Calculated properties

At the MACE-MPA-0 (machine-learned potential) level, Li4Mg2SiGeO8 in Pm shows an incompressibility of 86 GPa.

According to PET-OMat-S (machine-learned potential), Li12CrMoN8 in P-4m2 has an incompressibility of 83 GPa.

At the SevenNet-0+D3(BJ) (machine-learned potential) level, AsSbSe₂Te in R3m shows an incompressibility of 47 GPa.

At the Stillinger-Weber (force field) level, Cd₂HgSSe₂ in I4̄m2 shows an incompressibility of 55 GPa.

At the rigid-ion Morse (force field) level, SiGeO4 in I-4m2 shows an incompressibility of 252 GPa.

At the EAM (force field) level, Al₆TaW in P4/mmm shows an incompressibility of 114 GPa.

According to MACE-MPA-0 (machine-learned potential), HfSnTe₄ in I4̄ has an incompressibility of 10 GPa.

According to SevenNet-0 (machine-learned potential), CoNi₃Pt₈ in Pm3̄m has an incompressibility of 211 GPa.

At the PET-MAD-S 1.6 (machine-learned potential) level, AgB₄C₄Ga in P2/m shows an incompressibility of 120 GPa.

At the PET-OMat-S (machine-learned potential) level, In7P5As2 in Imm2 (Imm2 order with 29% unlike pairs) shows an incompressibility of 55 GPa.

According to GFN1-xTB (tight binding), zinc-blende SiGe in F-43m has an incompressibility of 76 GPa.

According to DFT (PBE), O₄SiSn in C222₁ has an incompressibility of 13 GPa.